First-principles data

| Crystal | Space group | observed | Functional | Result |
|---|---|---|---|---|
| ordered Rb0.5K0.5OH | #4 | - | r2SCAN+rVV10 | density 3.07 g/cm³; ΔE vs. competing phases 4 meV per atom; E_coh per atom 3.48 eV atom⁻¹ |
| MgMo2O4 | Fd-3m | - | r2SCAN+U | density 5.49 g/cm³; ΔE vs. competing phases -4 meV per atom |
| Ti3NbAl2 | #164 | - | DFT (PBEsol) | density 4.96 g/cm³; ΔE vs. competing phases 3 meV per atom; N(EF) 1.02 per eV per atom |
| Fe3Al2Ge | #164 | - | DFT (r2SCAN) | density 6.67 g/cm³; ΔE vs. competing phases 132 meV per atom; E_coh per atom 4.24 eV atom⁻¹; N(EF) 0.67 per eV per atom |
| rutile NbO2 | - | density = 5.9 g/cm³ (rutile type); NbO2 (tetragonal, I41/a): cohesive energy = 6.9272 eV per atom (0 K) | DFT (r2SCAN) | density 5.87 g/cm³; ΔE vs. competing phases 51 meV per atom; E_coh per atom 6.78 eV atom⁻¹; N(EF) 0.48 per eV per atom |
| ZrTi3N4 | Cmmm | - | DFT (r2SCAN) | density 5.94 g/cm³; ΔE vs. competing phases 53 meV per atom; E_coh per atom 6.75 eV atom⁻¹; N(EF) 0.42 per eV per atom |
| MnZrO3 | #148 | - | r2SCAN+U | density 5.23 g/cm³; ΔE vs. competing phases 40 meV per atom |
| Hg3BeSe4 | #121 | - | r2SCAN+rVV10 | density 7.59 g/cm³; ΔE vs. competing phases 38 meV per atom; E_coh per atom 2.50 eV atom⁻¹ |
| ordered Sr0.5Ca0.5O2 | #5 | - | DFT (r2SCAN) | density 3.83 g/cm³; ΔE vs. competing phases 13 meV per atom; E_coh per atom 4.64 eV atom⁻¹ |
| Sr10MnRu4O20 | #139 | - | DFT (r2SCAN) | density 5.79 g/cm³; ΔE vs. competing phases 5 meV per atom; E_coh per atom 5.38 eV atom⁻¹; N(EF) 0.20 per eV per atom |
| Hf2InB | #194 | - | DFT (r2SCAN) | density 10.55 g/cm³; ΔE vs. competing phases 60 meV per atom; E_coh per atom 5.84 eV atom⁻¹; N(EF) 0.48 per eV per atom |
| Y2ZnSi3 | #70 | - | DFT (r2SCAN) | density 4.78 g/cm³; ΔE vs. competing phases 21 meV per atom; E_coh per atom 4.65 eV atom⁻¹; N(EF) 0.21 per eV per atom |
| NaTeF5 | #62 | - | r2SCAN+rVV10 | density 3.97 g/cm³; ΔE vs. competing phases -40 meV per atom; E_coh per atom 3.70 eV atom⁻¹ |
| NbCuSi | #129 | - | DFT (r2SCAN) | density 7.33 g/cm³; ΔE vs. competing phases -31 meV per atom; E_coh per atom 5.52 eV atom⁻¹; N(EF) 0.15 per eV per atom |
| Th4NiGe8 | Pmm2 | - | DFT (r2SCAN) | density 9.08 g/cm³; ΔE vs. competing phases 12 meV per atom; E_coh per atom 5.26 eV atom⁻¹; N(EF) 0.30 per eV per atom |
| AgZnInTe3 | #8 | - | r2SCAN+rVV10 | density 5.87 g/cm³; ΔE vs. competing phases 14 meV per atom; E_coh per atom 2.86 eV atom⁻¹ |